Computed values

Task: estimate the DFT (r2SCAN) result for the hcp Ru(0001) / 3.5 O atoms per nm² / fcc Rh(111) junction (lowest layer listed first, strain within 0.3%, close-packed rows parallel) (remark: an idealized interface; a lower structure may exist).
Answer: net Bader charge per area of the O -2.9 e/nm²

Q: What does optB88-vdW//rev-vdW-DF2 give for *CH3C(C)NC → *CH2C(C)NC + *H on the Co/Si-terminated CoSi(100) facet (remark: not checked against measurements)?
A: The reaction energy (each species adsorbed separately) is 0.32 eV.

Q: What does r²SCAN on HSE06 geometries give for the H interstitial next to the C interstitial (H(i)–C(i)) in c-Si (charge 0, spin 1/2, about C1 symmetry, nucleus: H with 1 C at 1.10 Å, part of the defect, 2.33 Å from the atom with the most spin)?
A: The isotropic ¹H hyperfine coupling a is -0.91 MHz, the axial ¹H hyperfine coupling b (A∥ = a + 2b) is 1.34 MHz and the net spin on the atom (in its Voronoi cell) is 0.002 electrons.

Q: What does DFT (PBEsol) give for CrB4 (Immm) (r2SCAN-relaxed structure, a < b < c) (remark: the lattice has imaginary phonons at 295 K in one or more functionals)?
A: The ballistic conductance per area (across the (001) plane) is 0.233 ×10¹⁵ S/m², the ballistic conductance per area (across the (100) plane) is 0.123 ×10¹⁵ S/m², the ballistic conductance per area (across the (010) plane) is 0.289 ×10¹⁵ S/m², the ballistic conductance per area (across the (110) plane) is 0.185 ×10¹⁵ S/m², the ballistic conductance per area (across the (101) plane) is 0.161 ×10¹⁵ S/m² and the ballistic conductance per area (across the (011) plane) is 0.261 ×10¹⁵ S/m².

Q: What does ωB97M-V//ωB97X-D3(BJ) give for dissociative ionization of gaseous AlFI2 into AlFI + I⁺ + 2 e⁻ by electron impact (remark: not checked against measurements)?
A: The thermochemical threshold energy at 0 K is 13.70 eV.

Task: estimate the r²SCAN with a full core hole result for an O atom (neighbours Zn at 1.89 Å (which has 4 O), Zn at 1.91 Å (4 O), In at 2.11 Å (6 O)) in am-InGaZnO4 (pristine, quenched model 4, 1 eV broadening, energies calibrated against the measured ZnO peak) (remark: not checked against measurements; a learned potential made the glass).
Answer: peak cross-section of the O K-edge absorption (1st of 3 peaks) 1.01 Mb, peak cross-section of the O K-edge absorption (2nd of 3 peaks) 0.57 Mb and peak cross-section of the O K-edge absorption (3rd of 3 peaks) 0.32 Mb

Q: What does r²SCAN+rVV10 give for Si2Cl6 adsorbed on bare NiAl(110) (coverage 1.08 per nm², reacted: split into Si2Cl5 (on Ni) and Cl (on Al and Ni), 1 Si-Cl bond opened) (remark: this method missed its lab check; other products may be lower)?
A: The reactive adsorption energy from the gas (negative if exothermic) is -1.82 eV.

Task: estimate the RPBE//r²SCAN+rVV10 result for the reaction Br(g) → Br(surface) on initially clean TiN(100) after adsorption of 5.6 Br atoms per nm² (cell area 0.71 nm²) (remark: not checked against measurements).
Answer: mean reaction energy (from zero up to this coverage) -2.71 eV

Q: What does RPBE//rev-vdW-DF2 give for CH3CHC(O)CHCCHC(a) → CH2CHC(O)CHCCHC(a) + H(a) on the Ru(0001) facet?
A: The activation barrier from the adsorbed reactant is 0.44 eV.

Q: What does ωB97M-V//ωB97X-D3(BJ) give for the F⁻ + BO dissociation channel of isolated BOF⁻ (remark: not checked against measurements; the ion is at best metastable)?
A: The dissociation energy at 0 K is 3.55 eV.

Task: estimate the r²SCAN molecular dynamics result for the silicon recoil atom in SiO2 (α-quartz structure, PKA coordinated by 4 O, 180-atom supercell, T = 0 K, recoil directed toward a bonded neighbor ~3° off that bond axis, 3° from the direction to a bonded atom and 109° from the c axis, impact parameter 0.1 Å to the O atom 1.6 Å ahead, single trajectory at a PKA energy of 29.7 eV).
Answer: number of vacant O sites left 1, number of vacant Si sites left 0.00, number of atoms left out of place (interstitial, shifted or on another element's site) 4, number of atoms that took a like atom's site 0.00 and final distance of the struck atom from its site 1.0 Å

Q: What does B2GP-PLYP-D3(BJ)//ωB97X-D3(BJ) give for the CoCl2⁻ + H2O channel of dissociative attachment to CoCl2(OH2) in the gas phase (remark: not checked against measurements; spin-contaminated)?
A: The thermochemical threshold energy at 0 K is -1.99 eV.

Q: What does r²SCAN+rVV10 give for the band of the bend of CH bonded to two C (mixed with the bend of CH bonded to two C and Cu; the 7th highest in wavenumber of 8 such; one mode per cell) at the reacting site after the step aniline → NHPh* + H* (aniline dissociates at a bond to H) on bare Cu(111) (0.9 nm² cell) (remark: such values missed their lab check in r2SCAN+rVV10; the product may have lower forms)?
A: The harmonic wavenumber is 819 cm-1 and the harmonic wavenumber with D in place of H is 626 cm-1.

Task: estimate the LC-ωPBE-D3(BJ)/SMD//B3LYP-D4 result for the acid hydrolysis of the Si-O bond in Si(CH3)3-OSi(CH3)3 by aqueous H3O⁺ (3 additional explicit water molecules, 1 M etchant, direct pathway without adduct formation) (remark: this method missed its lab check; probably too high, as the hydronium must stay beside the bond).
Answer: Gibbs energy of the reactant complex relative to the separated reactants (25 °C) 28.4 kJ/mol and Gibbs energy of the product complex relative to the separated reactants (25 °C) 45.8 kJ/mol

Q: What does scalar-relativistic r²SCAN give for an isolated system of one neutral silver atom and one neutral osmium atom (head-on approach along the lowest potential curve found, at the stated c.m. energy) (remark: not checked against measurements)?
A: The distance of closest approach (at 300 eV) is 0.969 Å, the distance of closest approach (at 1000 eV) is 0.736 Å and the distance of closest approach (at 3000 eV) is 0.542 Å.

Task: estimate the optB88-vdW//rev-vdW-DF2 result for SiCl3* → SiCl2* + Cl* on the Si-terminated NiSi2(111) surface (remark: not checked against measurements).
Answer: reaction energy (each species adsorbed separately) 0.09 eV

Q: What does rev-vdW-DF2//r²SCAN+rVV10 give for the reaction O(surface) + 2 HBr(g) → 2 Br(surface) + H2O(g) on initially bare amorphous HfO2 slab with 0.8 O/nm² removed and 2 Br added in place of each (cell area 1.20 nm²) (remark: not checked against measurements; one patch of a glass that a learned potential made)?
A: The mean reaction energy (from zero up to this coverage) is -2.50 eV.

Q: What does detailed balance with unit sticking on r²SCAN+rVV10//rev-vdW-DF2 give for CH3C(CH2)OH* on Ir(211) (remark: the same calculation in rev-vdW-DF2 missed its lab check on binding energies)?
A: The log10 of the desorption rate constant in s⁻¹ (200 °C) is -7.7, the log10 of the desorption rate constant in s⁻¹ (300 °C) is -3.3 and the log10 of the desorption rate constant in s⁻¹ (400 °C) is -0.2.

Q: What does HSE06 on r²SCAN+rVV10 geometries give for WS2 (5 ML, AbA BcB AbA CaC AcA stacking) (stacking order: bottom → top, anions: uppercase) (remark: not checked against measurements)?
A: The mean electrostatic potential at layer 2's atoms minus layer 1's (from the bottom) is -41.3 mV, the mean electrostatic potential at layer 3's atoms minus layer 2's (from the bottom) is 49.4 mV, the mean electrostatic potential at layer 4's atoms minus layer 3's (from the bottom) is 49.0 mV and the mean electrostatic potential at layer 5's atoms minus layer 4's (from the bottom) is -6.5 mV.

Task: estimate the hybrid DFT (HSE06) result for a Ga vacancy near the interface of Al2O3 on GaN(0001) (4.2 Å deep in GaN from interface 2, the N-polar (000-1) face of GaN in contact with Al2O3, 4-fold N coordinated) (remark: one site in one model).
Answer: net spin moment (charge state -2) 1 μB, shortest distance across the vacancy, N-N (charge state -2) 3.49 Å and largest Hirshfeld spin of one atom, on N (charge state -2) 0.74 μB

Q: What does rev-vdW-DF2 give for CH2CH(CH)O* on Mo(111)?
A: The shortest bond from adsorbate C to surface Mo is 2.22 Å, the shortest bond from adsorbate O to surface Mo is 2.11 Å, the longest C-H bond length within the adsorbate is 1.12 Å, the C-C bond length within the adsorbate is 1.54 Å and the C-O bond length within the adsorbate is 1.49 Å.

Q: What does HSE06-D3//r²SCAN+rVV10 give for hydroxylated α-Al2O3(0001) (15.3 bridging OH per nm²) with adsorbed SbI3 (coverage 0.73 × 10¹⁴ cm⁻², molecular state) (remark: not checked against measurements)?
A: The adsorption energy (negative if bound) is -1.63 eV.

Q: What does DFT (PBEsol) give for a twin boundary parallel to (-203) in β-phase Ga2O3 (remark: from thin grains and few k-points, so it can be tenths of an eV off; the two grains' band edges are offset, which narrows the gap; may depend on the cell's size)?
A: The highest occupied level relative to the bulk valence band maximum is 0.38 eV and the lowest empty level relative to the bulk conduction band minimum is -0.22 eV.

Q: What does DFT (r2SCAN) give for a Zn atom (neighbours O at 1.97, 1.99, 2.00 and 2.02 Å; nearest metal Zn at 2.80 Å; 4.6 Å from the defect) at an O vacancy (charge +1; the missing O was bonded to 1 Ga and 2 Zn; nearest metals Ga at 1.7 Å, Zn at 1.9 Å, Zn at 2.8 Å, Ga at 3.3 Å and Zn at 3.4 Å) in amorphous InGaZnO_x (In/Ga/Zn molar ratio 1/1/4) (remark: a learned potential made the glass; this form is never the stable one in HSE06)?
A: The net s spin on the atom (in its PAW sphere) is 0.001 electrons, the net p spin on the atom (in its PAW sphere) is 0.001 electrons and the net d spin on the atom (in its PAW sphere) is 0.001 electrons.